- Be2MoI2Cl5 (space group No. 7): r²SCAN+U calculated smallest direct band-gap energy Eg,dir 2.65 eV
- lithium barium indium oxide (LiBa2InO4) (space group No. 82): HSE calculated smallest direct band-gap energy Eg,dir 4.13 eV
- rubidium sodium hafnium fluoride (RbNaHfF6) (space group No. 216): HSE calculated smallest direct band-gap energy Eg,dir 9.46 eV
- rubidium yttrium copper antimonide (Rb2YCuSb2) (space group No. 115): r²SCAN calculated smallest direct band-gap energy Eg,dir 1.23 eV
- cesium niobium telluride (Cs2NbTe3) (space group No. 12): GGA-PBE calculated smallest direct band-gap energy Eg,dir 0.85 eV
- sodium lithium aluminum phosphide (Na2LiAl3P4) (space group No. 115): HSE calculated smallest direct band-gap energy Eg,dir 0.83 eV, density ρ 2.22 g/cm^3, signed distance to the hull of all other phases (positive above) 183 meV per atom
- copper mercury sulfide (Cu2HgS2) (space group No. 5), no spin: r²SCAN calculated smallest direct band-gap energy Eg,dir 0.75 eV
- palladium indium sulfide (PdIn2S4) (space group No. 87): HSE calculated smallest direct band-gap energy Eg,dir 2.98 eV